Calculated properties

We ran rev-vdW-DF2//r2SCAN+rVV10 on EtOH adsorbed on chlorinated α-Al2O3(0001), with 5.1 terminal Cl and 5.1 bridging OH per nm² (coverage 0.73 per nm², intact) (remark: not checked against measurements) and found that its adsorption energy, defined as E(adsorbate/surface) − E(surface) − E(free adsorbate) is -1.00 eV.
We ran ωB97M-V//r2SCAN+rVV10 on CO adsorbed on hydroxylated MgO(111), with 13.1 bridging OH per nm² (coverage 1.09 per nm², intact) (remark: not checked against measurements) and found that its adsorption energy, defined as E(adsorbate/surface) − E(surface) − E(free adsorbate) is -0.12 eV.